Hf2Te (space group C2/m) was studied in r2SCAN+rVV10, where its width of the hyperbolic energy window equals 0.00 eV, its metric chroma (C*) equals 6, its lightness in CIE L*a*b* colour space equals 72.7, its CIELAB a* equals 0.00, its CIELAB yellow-blue coordinate b* equals 6 and its smallest eigenvalue of the plasma frequency tensor equals 1.57 eV.
Ni2Zn2Ge (space group P-3m1) was studied in r2SCAN, where its width of the hyperbolic energy window equals 0.00 eV, its metric chroma (C*) equals 10, its lightness in CIE L*a*b* colour space equals 75.9, its CIELAB a* equals 2, its CIELAB yellow-blue coordinate b* equals 9 and its smallest eigenvalue of the plasma frequency tensor equals 5.01 eV.
Y4HgTe3 (space group R-3m) was studied in r2SCAN+rVV10, where its width of the hyperbolic energy window equals 0.00 eV, its metric chroma (C*) equals 22, its lightness in CIE L*a*b* colour space equals 65, its CIELAB a* equals 10, its CIELAB yellow-blue coordinate b* equals 20 and its smallest eigenvalue of the plasma frequency tensor equals 3.24 eV.
Sc3TiPd4 (space group P4/mmm) was studied in r2SCAN, where its width of the hyperbolic energy window equals 0.00 eV, its metric chroma (C*) equals 23, its lightness in CIE L*a*b* colour space equals 69, its CIELAB a* equals 15, its CIELAB yellow-blue coordinate b* equals 17 and its smallest eigenvalue of the plasma frequency tensor equals 2.80 eV.